Simulation summary

We ran r2SCANh on Pb3Hf2TiO9 (P4/mmm) (at 4 GPa) and found that its calculated direct gap Eg,dir is 2.787 eV.